DFT results

Crystal, Case, Method, Remark, Result
amorphous In-Ga-Zn-O (In:Ga:Zn = 1:4:1), "O atom (bonded to 2 In and 1 Ga; 3.67 Å from the defect) at interstitial H (charge -1; as a hydroxyl; nearest metals Ga at 2.5 Å, Ga at 2.7 Å, In at 2.7 Å, In at 2.7 Å and Zn at 2.8 Å)", LAK on r2SCAN geometries, "such values missed their lab check; a learned potential made the glass; metals trap two of the electrons, and in HSE06 such forms are almost never as stable as charge +1; includes a lasting rearrangement of the glass", ¹⁷O quadrupolar coupling constant C_Q 3.78 MHz
amorphous Ga-Zn oxide (Ga:Zn = 5:1), "O atom (bonded to 2 Ga and 1 Zn; 2.32 Å from the defect) at an O vacancy with two H 2.7 and 4.2 Å away (charge +2; as one H on metal and a hydroxyl; the missing O was bonded to 3 Ga; the metals nearest to the vacant site are Ga at 2.0 Å, Ga at 2.1 Å, Ga at 2.4 Å, Ga at 2.8 Å and Ga at 3.4 Å)", LAK on r2SCAN geometries, such values missed their lab check; a learned potential made the glass, ¹⁷O quadrupolar coupling constant C_Q 5.98 MHz
a-InZnO (In:Zn = 2:1), "O atom (neighbours Zn at 2.05 Å (which has 4 O), In at 2.10 Å (5 O), In at 2.22 Å (7 O), In at 2.24 Å (5 O); 3.9 Å from the defect) at an O vacancy holding one H (charge +1; as H on metal; the missing O was bonded to 4 In and 1 Zn; nearest metals Zn at 2.1 Å, In at 2.3 Å, In at 2.3 Å, In at 2.5 Å and In at 2.7 Å)", r2SCAN, such values missed their lab check; a learned potential made the glass, ¹⁷O quadrupolar coupling constant C_Q 0.89 MHz; asymmetry parameter η of the electric field gradient tensor 0.53
amorphous In-Ga oxide (In:Ga = 1:5), "O atom (bonded to 1 In and 2 Ga; 3.75 Å from the defect) at interstitial H (charge +1; as a hydroxyl; nearest metals Ga at 2.3 Å, Ga at 2.5 Å, Ga at 2.5 Å, Ga at 2.7 Å and Ga at 3.2 Å)", HSE06 on r2SCAN geometries, such values missed their lab check; a learned potential made the glass, ¹⁷O quadrupolar coupling constant C_Q 5.73 MHz